Computed values

Compound  Space group  Functional  Atomic volume [A^3/atom]
In₃Ga₂AlP₆  C222, #21  PET-OMAD-S (machine-learned potential)  22.7